{"formula": "Pd5B2", "sg": "P-3m1", "case": "(01-11) surface", "xc": "r2SCAN", "surface energy γ [J/m2]": 1.31}
{"formula": "Ta20N19", "sg": "R-3m", "case": "compare: mixture", "xc": "PBEsol against the same mixture relaxed again", "formation energy with respect to competing phases (PBEsol) [meV per atom]": 31}
{"formula": "ordered Zr0.5Ti0.5Co2(311) surface", "sg": "F-43m", "xc": "r2SCAN", "surface energy γ [J/m2]": 2.43}
{"formula": "NaNbTe2", "sg": "R3m", "xc": "r²SCAN+rVV10", "net magnetization [Bohr magnetons per atom]": 0.00}
{"formula": "AgBe2AlTe4", "sg": "Pmn2_1", "xc": "r²SCAN+rVV10", "ΔHf [eV atom⁻¹]": -0.40}
{"formula": "Sr2IrO4", "sg": "I41/acd", "case": "neutral O vacancy", "xc": "r2SCAN", "vacancy-induced change in total magnetic moment [μB]": 0.23}
{"formula": "Bi23MoSbAs7Te24", "sg": "Cm", "xc": "r²SCAN+rVV10", "bulk modulus [GPa]": 27}
{"formula": "Ti2SnO6", "sg": "P-31m", "case": "V_O^{0} defect, in the oxygen-rich limit", "xc": "r2SCAN", "E_f [eV]": 4.22}
{"formula": "RbVO2", "sg": "R-3m", "xc": "r2SCAN", "ΔHf [eV atom⁻¹]": -2.15}
{"formula": "Ca3La2Si4B4O20", "sg": "P-1", "case": "ion: Cu, by: interstitial, directions: 1", "xc": "HSE06 (on a learned potential's structures, which DFT didn't relax again where its forces were small, with any size correction from that potential's own relaxations, and in HSE06's lattice)", "HSE06 migration barrier of interstitial Cu along the lowest-energy path [eV]": 2.18}
{"formula": "Ca4PrTb3Al4Te16", "sg": "P1", "xc": "r²SCAN+rVV10", "ΔHf [eV atom⁻¹]": -1.32}
{"formula": "BeV2O6", "sg": "P-1", "case": "element: Li", "xc": "r²SCAN+U", "interstitial lithium storage capacity [mAh/g]": 125}
{"formula": "Ti5TaAlSnO", "sg": "Pmn2_1", "xc": "PBEsol", "atomic volume [Å3/atom]": 15.4}
{"formula": "NaCuZnTe2(11-20) surface", "sg": "P3m1", "xc": "r2SCAN", "surface energy γ [J/m2]": 0.28}
{"formula": "Cs6Sb2Se7", "sg": "P2_1", "xc": "HSE06+D3", "theoretical electronic band gap [eV]": 2.23}
{"formula": "RbVF6", "sg": "R-3", "xc": "HSE06", "theoretical electronic band gap [eV]": 5.14}
{"formula": "cristobalite-type BPO4", "sg": "I-4", "xc": "r²SCAN+rVV10", "modulus of elasticity in shear [GPa]": 67, "Young's modulus [GPa]": 150}
{"formula": "Li2RuAl", "sg": "F-43m", "xc": "r2SCAN", "atomic volume [Å3/atom]": 13.2}
{"formula": "Cd4TeSe3", "sg": "I-42m", "case": "(102) surface", "xc": "r2SCAN", "surface energy γ [J/m2]": 0.33}
{"formula": "Li2ZnGeTe4", "sg": "I-42m", "xc": "r²SCAN+rVV10", "modulus of elasticity in shear [GPa]": 13, "Young's modulus [GPa]": 35}
{"formula": "Sr9Sb2Te6", "sg": "P-4m2", "xc": "HSE06", "theoretical electronic band gap [eV]": 1.02}
{"formula": "NiHfF7(001) surface", "sg": "P2_1", "xc": "HSE06, as a correction to r²SCAN+rVV10", "HSE06 ionization potential [eV]": 12.04, "E_vac − E_CBM (HSE06, most stable face) [eV]": 8.93}
{"formula": "Sr26HgO27", "sg": "Fm-3m", "case": "non-spin-polarized", "xc": "r2SCAN", "atomic volume [Å3/atom]": 17.1}
{"formula": "PdPt2Cu(001) surface", "sg": "Cmmm", "xc": "r2SCAN", "work function [eV]": 5.13}